r²SCAN+U shifted to the HSE06 gap run on CoNiO12V4 (#1) finished: photon energy hν at the 1 per micron onset of direct absorption = 3.31 eV, calculated absorption onset energy minus bandgap = 0.11 eV, photon energy hν at the 10 per micron onset of direct absorption = 3.83 eV, α_direct at λ = 589 nm = 0.00 per μm, ideal solar cell efficiency for a 0.5 μm thick absorber with direct absorption only = 2.2 %
r²SCAN+rVV10 shifted to the HSE06 gap run on C10H18CaCl2N2O4 (P21/c) finished: photon energy hν at the 1 per micron onset of direct absorption = 6.76 eV, calculated absorption onset energy minus bandgap = 0.09 eV, photon energy hν at the 10 per micron onset of direct absorption = 7.11 eV, α_direct at λ = 589 nm = 0.00 per μm, ideal solar cell efficiency for a 0.5 μm thick absorber with direct absorption only = 0.0 %
r²SCAN+rVV10 shifted to the HSE06 gap run on C18H20O (#2) finished: photon energy hν at the 1 per micron onset of direct absorption = 3.97 eV, calculated absorption onset energy minus bandgap = 0.08 eV, photon energy hν at the 10 per micron onset of direct absorption = 4.34 eV, α_direct at λ = 589 nm = 0.00 per μm, ideal solar cell efficiency for a 0.5 μm thick absorber with direct absorption only = 0.0 %
r²SCAN+rVV10 shifted to the HSE06 gap run on Cs3La2Se6Y (#12) finished: photon energy hν at the 1 per micron onset of direct absorption = 3.22 eV, calculated absorption onset energy minus bandgap = 0.40 eV, photon energy hν at the 10 per micron onset of direct absorption = 3.36 eV, α_direct at λ = 589 nm = 0.00 per μm, ideal solar cell efficiency for a 0.5 μm thick absorber with direct absorption only = 2.5 %
r²SCAN shifted to the HSE06 gap run on Cl2O2PmSm (#99) (remark: 4f levels left out) finished: photon energy hν at the 1 per micron onset of direct absorption = 6.75 eV, calculated absorption onset energy minus bandgap = 0.59 eV, photon energy hν at the 10 per micron onset of direct absorption = 7.00 eV, α_direct at λ = 589 nm = 0.00 per μm, ideal solar cell efficiency for a 0.5 μm thick absorber with direct absorption only = 0.0 %
r²SCAN+rVV10 shifted to the HSE06 gap run on C15H10F6S2 (P-1) finished: photon energy hν at the 1 per micron onset of direct absorption = 3.67 eV, calculated absorption onset energy minus bandgap = 0.00 eV, photon energy hν at the 10 per micron onset of direct absorption = 3.67 eV, α_direct at λ = 589 nm = 0.00 per μm, ideal solar cell efficiency for a 0.5 μm thick absorber with direct absorption only = 0.6 %
r²SCAN shifted to the HSE06 gap run on α-AgCuO4P finished: photon energy hν at the 1 per micron onset of direct absorption = 3.01 eV, calculated absorption onset energy minus bandgap = 0.02 eV, photon energy hν at the 10 per micron onset of direct absorption = 3.03 eV, α_direct at λ = 589 nm = 0.00 per μm, ideal solar cell efficiency for a 0.5 μm thick absorber with direct absorption only = 4.3 %
r²SCAN shifted to the HSE06 gap run on Ba5Gd8O21Zn4 (#87) finished: photon energy hν at the 1 per micron onset of direct absorption = 5.33 eV, calculated absorption onset energy minus bandgap = 0.58 eV, photon energy hν at the 10 per micron onset of direct absorption = 5.74 eV, α_direct at λ = 589 nm = 0.00 per μm, ideal solar cell efficiency for a 0.5 μm thick absorber with direct absorption only = 0.0 %
r²SCAN+U shifted to the HSE06 gap run on Cl5NaU (#15) finished: photon energy hν at the 1 per micron onset of direct absorption = 4.50 eV, calculated absorption onset energy minus bandgap = 1.15 eV, photon energy hν at the 10 per micron onset of direct absorption = 4.82 eV, α_direct at λ = 589 nm = 0.00 per μm, ideal solar cell efficiency for a 0.5 μm thick absorber with direct absorption only = 0.2 %
r²SCAN shifted to the HSE06 gap run on GaLi4O6Ru (#5) finished: photon energy hν at the 1 per micron onset of direct absorption = 2.89 eV, calculated absorption onset energy minus bandgap = 0.09 eV, photon energy hν at the 10 per micron onset of direct absorption = 3.07 eV, α_direct at λ = 589 nm = 0.00 per μm, ideal solar cell efficiency for a 0.5 μm thick absorber with direct absorption only = 5.7 %
r²SCAN shifted to the HSE06 gap run on Ac6MoO12 (#148) finished: photon energy hν at the 1 per micron onset of direct absorption = 3.67 eV, calculated absorption onset energy minus bandgap = 0.07 eV, photon energy hν at the 10 per micron onset of direct absorption = 3.89 eV, α_direct at λ = 589 nm = 0.00 per μm, ideal solar cell efficiency for a 0.5 μm thick absorber with direct absorption only = 0.7 %
r²SCAN shifted to the HSE06 gap run on AlO9V3 (#15) finished: photon energy hν at the 1 per micron onset of direct absorption = 4.00 eV, calculated absorption onset energy minus bandgap = 0.10 eV, photon energy hν at the 10 per micron onset of direct absorption = 4.19 eV, α_direct at λ = 589 nm = 0.00 per μm, ideal solar cell efficiency for a 0.5 μm thick absorber with direct absorption only = 0.0 %
r²SCAN shifted to the HSE06 gap run on BiO4Sb (#14) finished: photon energy hν at the 1 per micron onset of direct absorption = 3.28 eV, calculated absorption onset energy minus bandgap = 0.21 eV, photon energy hν at the 10 per micron onset of direct absorption = 4.01 eV, α_direct at λ = 589 nm = 0.00 per μm, ideal solar cell efficiency for a 0.5 μm thick absorber with direct absorption only = 2.4 %
r²SCAN shifted to the HSE06 gap run on orthorhombic AgCNS finished: photon energy hν at the 1 per micron onset of direct absorption = 3.82 eV, calculated absorption onset energy minus bandgap = 0.26 eV, photon energy hν at the 10 per micron onset of direct absorption = 4.63 eV, α_direct at λ = 589 nm = 0.00 per μm, ideal solar cell efficiency for a 0.5 μm thick absorber with direct absorption only = 0.3 %
r²SCAN+rVV10 shifted to the HSE06 gap run on F6SSn4 (#36) finished: photon energy hν at the 1 per micron onset of direct absorption = 3.21 eV, calculated absorption onset energy minus bandgap = 0.02 eV, photon energy hν at the 10 per micron onset of direct absorption = 3.89 eV, α_direct at λ = 589 nm = 0.00 per μm, ideal solar cell efficiency for a 0.5 μm thick absorber with direct absorption only = 2.7 %
r²SCAN+rVV10 shifted to the HSE06 gap run on Cl6HgPaSr (#163) finished: photon energy hν at the 1 per micron onset of direct absorption = 3.98 eV, calculated absorption onset energy minus bandgap = 1.00 eV, photon energy hν at the 10 per micron onset of direct absorption = 4.68 eV, α_direct at λ = 589 nm = 0.00 per μm, ideal solar cell efficiency for a 0.5 μm thick absorber with direct absorption only = 0.3 %
r²SCAN shifted to the HSE06 gap run on BiO19Ta7 (#182) finished: photon energy hν at the 1 per micron onset of direct absorption = 4.43 eV, calculated absorption onset energy minus bandgap = 0.08 eV, photon energy hν at the 10 per micron onset of direct absorption = 4.71 eV, α_direct at λ = 589 nm = 0.00 per μm, ideal solar cell efficiency for a 0.5 μm thick absorber with direct absorption only = 0.0 %
r²SCAN+U shifted to the HSE06 gap run on CoO2Rb (#122) finished: photon energy hν at the 1 per micron onset of direct absorption = 2.81 eV, calculated absorption onset energy minus bandgap = 0.01 eV, photon energy hν at the 10 per micron onset of direct absorption = 3.08 eV, α_direct at λ = 589 nm = 0.00 per μm, ideal solar cell efficiency for a 0.5 μm thick absorber with direct absorption only = 6.0 %
r²SCAN shifted to the HSE06 gap + spin-orbit coupling run on Rb2Bi(ClO4)5 (P-1) finished: photon energy hν at the 1 per micron onset of direct absorption = 4.91 eV, calculated absorption onset energy minus bandgap = 0.01 eV, photon energy hν at the 10 per micron onset of direct absorption = 5.14 eV, α_direct at λ = 589 nm = 0.00 per μm, ideal solar cell efficiency for a 0.5 μm thick absorber with direct absorption only = 0.0 %
r²SCAN+rVV10 shifted to the HSE06 gap run on C13H10ClNO3S (#2) finished: photon energy hν at the 1 per micron onset of direct absorption = 4.60 eV, calculated absorption onset energy minus bandgap = 0.04 eV, photon energy hν at the 10 per micron onset of direct absorption = 4.67 eV, α_direct at λ = 589 nm = 0.00 per μm, ideal solar cell efficiency for a 0.5 μm thick absorber with direct absorption only = 0.0 %
r²SCAN+rVV10 shifted to the HSE06 gap run on GaOBr (Pca21) finished: photon energy hν at the 1 per micron onset of direct absorption = 3.51 eV, calculated absorption onset energy minus bandgap = 0.20 eV, photon energy hν at the 10 per micron onset of direct absorption = 5.46 eV, α_direct at λ = 589 nm = 0.00 per μm, ideal solar cell efficiency for a 0.5 μm thick absorber with direct absorption only = 1.4 %
r²SCAN shifted to the HSE06 gap run on O6Pr2Rb3Sm (#12) (remark: 4f levels left out) finished: photon energy hν at the 1 per micron onset of direct absorption = 4.90 eV, calculated absorption onset energy minus bandgap = 0.07 eV, photon energy hν at the 10 per micron onset of direct absorption = 5.29 eV, α_direct at λ = 589 nm = 0.00 per μm, ideal solar cell efficiency for a 0.5 μm thick absorber with direct absorption only = 0.0 %
r²SCAN+rVV10 shifted to the HSE06 gap run on RbS3SiTl (#12) finished: photon energy hν at the 1 per micron onset of direct absorption = 3.55 eV, calculated absorption onset energy minus bandgap = 0.43 eV, photon energy hν at the 10 per micron onset of direct absorption = 3.81 eV, α_direct at λ = 589 nm = 0.00 per μm, ideal solar cell efficiency for a 0.5 μm thick absorber with direct absorption only = 0.9 %
r²SCAN shifted to the HSE06 gap run on As2K2O8Th (#14) finished: photon energy hν at the 1 per micron onset of direct absorption = 6.35 eV, calculated absorption onset energy minus bandgap = 0.17 eV, photon energy hν at the 10 per micron onset of direct absorption = 6.94 eV, α_direct at λ = 589 nm = 0.00 per μm, ideal solar cell efficiency for a 0.5 μm thick absorber with direct absorption only = 0.0 %
r²SCAN shifted to the HSE06 gap run on O5Rb2Si2 (#15) finished: photon energy hν at the 1 per micron onset of direct absorption = 6.12 eV, calculated absorption onset energy minus bandgap = 0.35 eV, photon energy hν at the 10 per micron onset of direct absorption = 7.83 eV, α_direct at λ = 589 nm = 0.00 per μm, ideal solar cell efficiency for a 0.5 μm thick absorber with direct absorption only = 0.0 %
r²SCAN+rVV10 shifted to the HSE06 gap run on Cl6HfSr (#148) finished: photon energy hν at the 1 per micron onset of direct absorption = 5.61 eV, calculated absorption onset energy minus bandgap = 0.11 eV, photon energy hν at the 10 per micron onset of direct absorption = 5.65 eV, α_direct at λ = 589 nm = 0.00 per μm, ideal solar cell efficiency for a 0.5 μm thick absorber with direct absorption only = 0.0 %
r²SCAN shifted to the HSE06 gap run on H4PtRb2 (#136) finished: photon energy hν at the 1 per micron onset of direct absorption = 4.47 eV, calculated absorption onset energy minus bandgap = 0.02 eV, photon energy hν at the 10 per micron onset of direct absorption = 4.56 eV, α_direct at λ = 589 nm = 0.00 per μm, ideal solar cell efficiency for a 0.5 μm thick absorber with direct absorption only = 0.0 %
r²SCAN shifted to the HSE06 gap run on C2CuO6Tl2 (#14) finished: photon energy hν at the 1 per micron onset of direct absorption = 3.27 eV, calculated absorption onset energy minus bandgap = 0.01 eV, photon energy hν at the 10 per micron onset of direct absorption = 3.43 eV, α_direct at λ = 589 nm = 0.00 per μm, ideal solar cell efficiency for a 0.5 μm thick absorber with direct absorption only = 2.3 %
r²SCAN shifted to the HSE06 gap run on CaH2P4O12 (P21/c) finished: photon energy hν at the 1 per micron onset of direct absorption = 8.42 eV, calculated absorption onset energy minus bandgap = 0.64 eV, photon energy hν at the 10 per micron onset of direct absorption = 9.71 eV, α_direct at λ = 589 nm = 0.00 per μm, ideal solar cell efficiency for a 0.5 μm thick absorber with direct absorption only = 0.0 %
r²SCAN shifted to the HSE06 gap run on As3BrO6Pb2 (#11) finished: photon energy hν at the 1 per micron onset of direct absorption = 4.50 eV, calculated absorption onset energy minus bandgap = 0.13 eV, photon energy hν at the 10 per micron onset of direct absorption = 4.97 eV, α_direct at λ = 589 nm = 0.00 per μm, ideal solar cell efficiency for a 0.5 μm thick absorber with direct absorption only = 0.0 %
r²SCAN+rVV10 shifted to the HSE06 gap run on C7H6CuN4 (#63) finished: photon energy hν at the 1 per micron onset of direct absorption = 3.78 eV, calculated absorption onset energy minus bandgap = 0.01 eV, photon energy hν at the 10 per micron onset of direct absorption = 3.78 eV, α_direct at λ = 589 nm = 0.00 per μm, ideal solar cell efficiency for a 0.5 μm thick absorber with direct absorption only = 0.3 %
r²SCAN+U shifted to the HSE06 gap run on LiO4PV (#63) finished: photon energy hν at the 1 per micron onset of direct absorption = 4.88 eV, calculated absorption onset energy minus bandgap = 0.40 eV, photon energy hν at the 10 per micron onset of direct absorption = 5.76 eV, α_direct at λ = 589 nm = 0.00 per μm, ideal solar cell efficiency for a 0.5 μm thick absorber with direct absorption only = 0.0 %